Compound  Case  Functional  Remark  Result
O vacancy close to the o-HfO2(100)/a-Al2O3 heterointerface  4.6 Å deep on the o-HfO2 side of interface 2, site bound to 3 Hf  TASK  one site in one model; the same calculation in HSE06 missed its lab check  transition level above valence band of orthorhombic HfO2 (+2/+1) 3.21 eV; transition level above valence band of orthorhombic HfO2 (+1/0) 3.76 eV; transition level above valence band of orthorhombic HfO2 (0/-2) 4.93 eV
O vacancy close to the o-HfO2(100)/a-SiO2 heterointerface  layer: amorphous SiO2, distance from interface 2: 3.3 Å, bonded atoms: 2 Si  r²SCAN  one site in one model; a metastable level in HSE06; the same calculation in HSE06 missed its lab check  transition level above valence band of orthorhombic HfO2 (+2/+1) 1.24 eV; transition level above valence band of orthorhombic HfO2 (+1/0) 0.14 eV